DFT results

transition-state theory with Eckart tunneling on PBE0-D3(BJ)//ωB97X-D3(BJ) predicts that the gas-phase protolysis SnCl4 + H2O2 → Sn(OOH)Cl3 + HCl (remark: the same calculation in ωB97M-V missed its lab check on rates) has a log₁₀ of the second-order rate constant (cm³ molecule⁻¹ s⁻¹) in the infinite-pressure limit at 100 °C of -22.3, a log₁₀ of the second-order rate constant (cm³ molecule⁻¹ s⁻¹) in the infinite-pressure limit at 200 °C of -20.4, a log₁₀ of the second-order rate constant (cm³ molecule⁻¹ s⁻¹) in the infinite-pressure limit at 300 °C of -19.2 and a log₁₀ of the second-order rate constant (cm³ molecule⁻¹ s⁻¹) in the infinite-pressure limit at 400 °C of -18.3.
transition-state theory with Eckart tunneling on PW6B95-D3(BJ)//ωB97X-D3(BJ) predicts that the gas-phase insertion SiH3N(CH3)2 + SiHCl → CH3N(CH3)SiH2SiH2Cl (remark: the same calculation in ωB97M-V missed its lab check on rates; overstated, as the saddle lies below the reactants; may be far slower at low pressure) has a log₁₀ of the second-order rate constant (cm³ molecule⁻¹ s⁻¹) in the infinite-pressure limit at 100 °C of -10.0, a log₁₀ of the second-order rate constant (cm³ molecule⁻¹ s⁻¹) in the infinite-pressure limit at 200 °C of -11.0, a log₁₀ of the second-order rate constant (cm³ molecule⁻¹ s⁻¹) in the infinite-pressure limit at 300 °C of -11.7 and a log₁₀ of the second-order rate constant (cm³ molecule⁻¹ s⁻¹) in the infinite-pressure limit at 400 °C of -12.1.
transition-state theory with Eckart tunneling on ωB97M-V//ωB97X-D3(BJ) predicts that the gas-phase reaction InCl3 + PH3 → In(PH2)Cl2 + HCl (remark: this method missed its lab check on rates) has a log₁₀ of the second-order rate constant (cm³ molecule⁻¹ s⁻¹) in the infinite-pressure limit at 100 °C of -22.0, a log₁₀ of the second-order rate constant (cm³ molecule⁻¹ s⁻¹) in the infinite-pressure limit at 200 °C of -20.1, a log₁₀ of the second-order rate constant (cm³ molecule⁻¹ s⁻¹) in the infinite-pressure limit at 300 °C of -18.9 and a log₁₀ of the second-order rate constant (cm³ molecule⁻¹ s⁻¹) in the infinite-pressure limit at 400 °C of -17.9.
transition-state theory with Eckart tunneling on r²SCAN-D4//ωB97X-D3(BJ) predicts that the gas-phase abstraction Sn(CH3)4 + O → Sn(CH2)(CH3)3 + OH has a log₁₀ of the second-order rate constant (cm³ molecule⁻¹ s⁻¹) in the infinite-pressure limit at 100 °C of -9.3, a log₁₀ of the second-order rate constant (cm³ molecule⁻¹ s⁻¹) in the infinite-pressure limit at 200 °C of -9.4, a log₁₀ of the second-order rate constant (cm³ molecule⁻¹ s⁻¹) in the infinite-pressure limit at 300 °C of -9.5 and a log₁₀ of the second-order rate constant (cm³ molecule⁻¹ s⁻¹) in the infinite-pressure limit at 400 °C of -9.6.